{"formula": "rock-salt magnesium monoxide", "case": "Cl(O) center, 1 out of 16", "xc": "DFT-PBE", "remark": "doubtful", "total spin magnetic moment of the cell [μ_B]": 0.101, "highest spin moment of any atom [μ_B]": 0.010}
{"formula": "ε-iron monosilicide", "case": "Co(Fe) center, with 12.5% cobalt", "xc": "DFT-PBEsol", "total spin magnetic moment of the cell [μ_B]": 1.003, "highest spin moment of any atom [μ_B]": 0.202}
{"formula": "Mg2ZnO3", "sg": "P-3m1, No. 164", "case": "v(Zn)⁰ center, 24-atom supercell under +3% (0001) biaxial strain ({111} of the parent cubic lattice)", "xc": "LAK", "total spin magnetic moment of the cell [μ_B]": 2, "highest spin moment of any atom [μ_B]": 0.202}
{"formula": "marcasite-type cobalt ditelluride", "case": "Zn(Co) center, 1 out of 8", "xc": "DFT-PBE", "remark": "doubtful", "total spin magnetic moment of the cell [μ_B]": 0.002}